First-principles data

formula & symmetry & method & heat of formation [eV/atom] \\
\hline
Mn₂FeCo₅Sn₂ & I4/mmm & DFT-r2SCAN & -0.09 \\
Sr₅O₄ & I4/m & DFT-r2SCAN & -2.55 \\
CuSi5(P2O7)6 & P-1 & DFT-r2SCAN & -2.34 \\
K₂CoSi₃O₉ & P6₃/m & r2SCAN+U & -2.46 \\
CsAgUTeS2 & Cmcm & r2SCAN+rVV10 & -1.24 \\
TaMoTe₂S₂ & R-3m & optB86b-vdW & -0.67 \\
Ni18ZnGa11Al6 & P-62m & DFT-r2SCAN & -0.41 \\
La₄AlTe₃ & I4/mmm & DFT-r2SCAN & -1.48 \\